Simulation summary

Formula  Symmetry  System  Theory  Remark  Core-level O 1s binding-energy shift (relative to the same site in the perfect crystal) [eV]  Core-level O 1s binding-energy shift (relative to the mean over O's sites in the perfect crystal) [eV]  Initial-state part of the O 1s shift (relative to the same site in the perfect crystal) [eV]  Final-state (screening) part of the O 1s shift (relative to the same site in the perfect crystal) [eV]
monoclinic HfO2  P21/c  In on Hf's site next to interstitial Cu, charge 0, atom: O with 1 Cu at 2.05 Å, 3 Hf at 2.18 to 2.28 Å and 1 In at 2.31 Å, 2.1 Å from the defect  r²SCAN ΔSCF  such values missed their lab check  0.08  0.32  0.32  -0.24